PET-MAD-S 1.6 (machine-learned potential) predicts that HgZnSTe in R3m has an energy of formation of -0.46 eV per atom.